According to G0W0@ωB97X-D3(BJ)//ωB97X-D3(BJ), gaseous CoCp(PMe3) (name: (cyclopentadienyl)(trimethylphosphine)cobalt) (remark: not checked against measurements) has an IE of occupied level 19, numbered from the top with degenerate levels merged of 14.0 eV, an IE of occupied level 20, numbered from the top with degenerate levels merged of 14.4 eV, an IE of occupied level 21, numbered from the top with degenerate levels merged of 15.1 eV, an IE of occupied level 22, numbered from the top with degenerate levels merged of 15.5 eV, an IE of occupied level 23, numbered from the top with degenerate levels merged of 16.7 eV and an IE of occupied level 24, numbered from the top with degenerate levels merged of 17.2 eV.
According to G0W0@ωB97X-D3(BJ)//ωB97X-D3(BJ), gaseous MnCp(CO)(PF3) (name: carbonyl(cyclopentadienyl)(trifluorophosphine)manganese) (remark: not checked against measurements; a ground state's spin is unsure) has an IE of occupied level 19, numbered from the top with degenerate levels merged of 18.0 eV, an IE of occupied level 20, numbered from the top with degenerate levels merged of 18.1 eV, an IE of occupied level 21, numbered from the top with degenerate levels merged of 18.5 eV, an IE of occupied level 22, numbered from the top with degenerate levels merged of 18.7 eV, an IE of occupied level 23, numbered from the top with degenerate levels merged of 18.8 eV and an IE of occupied level 24, numbered from the top with degenerate levels merged of 18.9 eV.
According to G0W0@ωB97X-D3(BJ)//ωB97X-D3(BJ), gaseous HfCp(NMe2)3 (name: (cyclopentadienyl)tris(dimethylamido)hafnium) (remark: not checked against measurements) has an IE of occupied level 19, numbered from the top with degenerate levels merged of 26.6 eV, an IE of occupied level 20, numbered from the top with degenerate levels merged of 27.0 eV and an IE of occupied level 21, numbered from the top with degenerate levels merged of 39.1 eV.
According to G0W0@ωB97X-D3(BJ)//ωB97X-D3(BJ), gaseous CrO2(NEtMe)2 (name: bis(ethylmethylamido)dioxochromium) (remark: not checked against measurements) has an IE of occupied level 19, numbered from the top with degenerate levels merged of 19.6 eV, an IE of occupied level 20, numbered from the top with degenerate levels merged of 21.9 eV, an IE of occupied level 21, numbered from the top with degenerate levels merged of 24.1 eV, an IE of occupied level 22, numbered from the top with degenerate levels merged of 27.3 eV, an IE of occupied level 23, numbered from the top with degenerate levels merged of 27.5 eV and an IE of occupied level 24, numbered from the top with degenerate levels merged of 27.6 eV.
According to G0W0@ωB97X-D3(BJ)//ωB97X-D3(BJ), gaseous CuF(NH2) (name: amidofluorocopper) (remark: not checked against measurements) has an IE of occupied level 19, numbered from the top with degenerate levels merged of 27.2 eV, an IE of occupied level 20, numbered from the top with degenerate levels merged of 28.0 eV and an IE of occupied level 21, numbered from the top with degenerate levels merged of 33.4 eV.
According to G0W0@ωB97X-D3(BJ)//ωB97X-D3(BJ), gaseous TiCl2(NEtMe) (name: dichloro(ethylmethylamido)titanium) (remark: not checked against measurements) has an IE of occupied level 19, numbered from the top with degenerate levels merged of 24.4 eV and an IE of occupied level 20, numbered from the top with degenerate levels merged of 27.9 eV.
At the G0W0@ωB97X-D3(BJ)//ωB97X-D3(BJ) level, gaseous CuH(acac) (name: (acetylacetonato)hydridocopper) (remark: not checked against measurements) shows an IE of occupied level 19, numbered from the top with degenerate levels merged of 13.9 eV, an IE of occupied level 20, numbered from the top with degenerate levels merged of 14.1 eV, an IE of occupied level 21, numbered from the top with degenerate levels merged of 14.4 eV, an IE of occupied level 22, numbered from the top with degenerate levels merged of 14.4 eV, an IE of occupied level 23, numbered from the top with degenerate levels merged of 14.5 eV and an IE of occupied level 24, numbered from the top with degenerate levels merged of 14.8 eV.
According to G0W0@ωB97X-D3(BJ)//ωB97X-D3(BJ), gaseous Mo(PF3)5 (name: pentakis(trifluorophosphine)molybdenum) (remark: not checked against measurements) has an IE of occupied level 19, numbered from the top with degenerate levels merged of 22.8 eV, an IE of occupied level 20, numbered from the top with degenerate levels merged of 38.4 eV and an IE of occupied level 21, numbered from the top with degenerate levels merged of 39.9 eV.
At the G0W0@ωB97X-D3(BJ)//ωB97X-D3(BJ) level, gaseous MoO2Cl(OtBu) (name: (tert-butoxo)chlorodioxomolybdenum) (remark: not checked against measurements) shows an IE of occupied level 19, numbered from the top with degenerate levels merged of 24.7 eV, an IE of occupied level 20, numbered from the top with degenerate levels merged of 25.6 eV, an IE of occupied level 21, numbered from the top with degenerate levels merged of 28.3 eV and an IE of occupied level 22, numbered from the top with degenerate levels merged of 31.1 eV.
At the G0W0@ωB97X-D3(BJ)//ωB97X-D3(BJ) level, gaseous WO(NMe2) (name: (dimethylamido)oxotungsten) (remark: not checked against measurements) shows an IE of occupied level 19, numbered from the top with degenerate levels merged of 27.2 eV and an IE of occupied level 20, numbered from the top with degenerate levels merged of 28.2 eV.
At the G0W0@ωB97X-D3(BJ)//ωB97X-D3(BJ) level, gaseous SnCl2(NMe2) (name: dichloro(dimethylamido)tin) (remark: not checked against measurements) shows an IE of occupied level 19, numbered from the top with degenerate levels merged of 17.5 eV, an IE of occupied level 20, numbered from the top with degenerate levels merged of 21.0 eV, an IE of occupied level 21, numbered from the top with degenerate levels merged of 21.6 eV, an IE of occupied level 22, numbered from the top with degenerate levels merged of 23.8 eV, an IE of occupied level 23, numbered from the top with degenerate levels merged of 23.8 eV and an IE of occupied level 24, numbered from the top with degenerate levels merged of 23.9 eV.
According to G0W0@ωB97X-D3(BJ)//ωB97X-D3(BJ), gaseous MoCl4(NCMe)2 (name: bis(acetonitrile)tetrachloromolybdenum) (remark: not checked against measurements) has an IE of occupied level 19, numbered from the top with degenerate levels merged of 23.1 eV, an IE of occupied level 20, numbered from the top with degenerate levels merged of 23.5 eV, an IE of occupied level 21, numbered from the top with degenerate levels merged of 25.9 eV and an IE of occupied level 22, numbered from the top with degenerate levels merged of 30.1 eV.
At the G0W0@ωB97X-D3(BJ)//ωB97X-D3(BJ) level, gaseous Si(CH2Ph)F3 (name: (benzyl)trifluorosilane) shows an IE of occupied level 19, numbered from the top with degenerate levels merged of 19.7 eV and an IE of occupied level 20, numbered from the top with degenerate levels merged of 20.0 eV.
According to G0W0@ωB97X-D3(BJ)//ωB97X-D3(BJ), gaseous IrF2(OH) (name: difluoro(hydroxo)iridium) (remark: not checked against measurements) has an IE of occupied level 19, numbered from the top with degenerate levels merged of 31.7 eV, an IE of occupied level 20, numbered from the top with degenerate levels merged of 36.2 eV and an IE of occupied level 21, numbered from the top with degenerate levels merged of 36.8 eV.
According to G0W0@ωB97X-D3(BJ)//ωB97X-D3(BJ), gaseous NbF4(OtBu) (name: (tert-butoxo)tetrafluoroniobium) (remark: not checked against measurements) has an IE of occupied level 19, numbered from the top with degenerate levels merged of 17.2 eV, an IE of occupied level 20, numbered from the top with degenerate levels merged of 19.7 eV, an IE of occupied level 21, numbered from the top with degenerate levels merged of 23.4 eV, an IE of occupied level 22, numbered from the top with degenerate levels merged of 25.9 eV, an IE of occupied level 23, numbered from the top with degenerate levels merged of 31.5 eV and an IE of occupied level 24, numbered from the top with degenerate levels merged of 35.2 eV.
At the G0W0@ωB97X-D3(BJ)//ωB97X-D3(BJ) level, gaseous FeF2(CO)2 (name: dicarbonyldifluoroiron) (remark: not checked against measurements) shows an IE of occupied level 19, numbered from the top with degenerate levels merged of 34.2 eV and an IE of occupied level 20, numbered from the top with degenerate levels merged of 37.2 eV.